Calculated properties

* Rb$_{3}$Ce$_{3}$ThSe$_{8}$ (R-3m): r²SCAN+rVV10 Ce-projected spin moment magnitude from a calculation with spin-orbit coupling 1.00 μ_B, total spin magnetization with SOC 0.99 μB per formula unit
* Fr$_{2}$AgNbS$_{4}$ (Fddd): r²SCAN+rVV10 principal EFG component V$_{zz}$ at the Fr site 4.35 ×10²¹ V/m², Fr-site field-gradient asymmetry parameter 0.53, principal EFG component V$_{zz}$ at the Ag site -4.98 ×10²¹ V/m², Ag-site field-gradient asymmetry parameter 0.18, principal EFG component V$_{zz}$ at the Nb site -1.05 ×10²¹ V/m², Nb-site field-gradient asymmetry parameter 0.13
* Nb4Sn2CN (P-3m1): DFT-r2SCAN C 2p electron count per atom (filled states) 3.2, E$_{F}$-referenced center of mass of the occupied C 2p partial DOS -4.72 eV, N 2p electron count per atom (filled states) 4.0, E$_{F}$-referenced center of mass of the occupied N 2p partial DOS -6.56 eV
* NaCuZrSe$_{2}$S (C2/m): DFT-r2SCAN density of states effective mass for electrons 2.7 m_e, CB effective density of states at room temperature 1.1e+20 cm^-3, CB1–CB2 separation 0.06 eV, hole effective mass m$_{h}$* 0.48 m_e, density-of-states mass m$_{d}$* for holes 1.5 m_e, VB effective density of states at room temperature 4.8e+19 cm^-3